DFT results

uncovered GaAs (110) crystal face, etch step *AsH2 + *AsH → *As + AsH3(g) (AsH3 forming from AsH2 and a neighbouring AsH; once the site has reacted with 3 HCl), lateral cell size: 1.35 nm² by transition-state theory on RPBE//r2SCAN+rVV10 (remark: not checked against measurements; the initial surface may have a lower form) -> log10(k/s⁻¹) for barrier crossing at 25 °C -8.0, log10(k/s⁻¹) for barrier crossing at 250 °C 1.4, log10(k/s⁻¹) for barrier crossing at 600 °C 6.5
a regular Si-O bond near the interface of amorphous SiO2 on β-Ga2O3(-201), 1.7 Å into the amorphous SiO2 from interface 1, total charge 0, reaction: Si-O + H2O → Si-OH + H-O by r²SCAN (remark: one path at one site in one model; the bonds that change differ from those named; not checked against measurements) -> relative energy of the initial state (zero: separated neutral site and H2O gas molecule) 0.57 eV, transition-state energy, ETS, with the bare neutral site and H2O in the gas phase as the energy zero 0.64 eV, energy of the final state with respect to the neutral site plus free H2O -0.47 eV
clean (110) surface of InP, neutral Ga atom on In's site, 1.47 nm² simulation cell by HSE06-D3(BJ)//r2SCAN+rVV10 (remark: r2SCAN+rVV10 missed its lab check) -> energy change on moving the atom from the sixth layer to the top layer 0.02 eV, segregation energy from the sixth atomic layer to the second atomic layer, negative if favourable -0.03 eV, E_seg(6→3), negative = favourable -0.01 eV, segregation energy from the sixth to the fourth atomic layer, negative if favourable -0.01 eV
alpha-Al2O3 (R-3c), pair made of a gallium substitutional on aluminum and a hydrogen interstitial defect, net spin moment: 1 μB for charge 0, 0 μB for charge -1 by HISS (remark: one charge is never the lowest (negative U); this method missed its lab check) -> (-1/0) thermodynamic transition level above the valence band edge 5.20 eV, (-1/0) thermodynamic transition level below the conduction band edge 4.24 eV
wurtzite Al0.75Sc0.25N with Si on 6.25% of the cation sites and compensating vacancies on 2.08% of the cation sites, (0001) film at -2% biaxial strain, one quasi-random Al32Sc12Si3N48 cell, uniform polarization reversal through the layered hexagonal structure by HSE06 on r2SCAN+rVV10 geometries (remark: not checked against measurements) -> polarization switching barrier 417.3 meV per formula unit
InGaZnO4 (P2/m), Ga on Zn's site next to W on In's site, with its cations ordered, on the In site with 6 O neighbours at a mean 2.19 Å, net spin 1 μB at charge +3 and 2 μB at charge +2 by HISS (remark: the pair isn't bound at some charges; such values missed their lab check) -> FWHM at 0 K of the luminescence from hole capture by a centre of charge +2 0.52 eV
α-cristobalite SiO2(101) with 4.9 single silanols per nm², reaction O-SiI3* + H2O → O-SiI2(OH)* + HI (co-reactant's ligand exchange; following O-H* + SiI4 → O-SiI3* + HI; the grafted Si is bonded to one O of the surface), 1.63 nm² cell by HSE06-D3(BJ)//r2SCAN+rVV10 -> E_LUMO − E_vac of the slab after reaction, with any gaseous byproduct removed -1.83 eV
Al(111) with Ni in a quarter of its top layer by RPBE (remark: the clean slab's structure differs between functionals; the added element's arrangement is assumed) -> work function 3.95 eV